compound  system  theory  remark  Arrhenius activation energy Ea with the adsorbed state as initial state, T = 250 °C [eV]  base-10 logarithm of the unimolecular rate constant from the adsorbed state in s⁻¹ at 250 °C  lg of the reactive collision probability at the surface at 250 °C
amorphous SiO2 with 4.1×10¹⁴ OH/cm²  reaction [C4H9O3P]H* + HfCl4 → [C4H9O3P]HfCl3* + HCl at a full inhibitor layer of butylphosphonic acid (bound by BuPO3H2 + OH* → PC4H10O3* + H2O; 3.4 per nm²), less one molecule per cell,, supercell area 1.45 nm², p_gas = 10 Pa  transition-state theory on ωB97M-V//r2SCAN+rVV10  not checked against measurements; from a constrained structure, not a true saddle; one patch of a glass that a learned potential made; the constraint may raise the top; the products lie above the transition state; the slab has a lower form; with estimated vibrations  0.70  6.4  0.0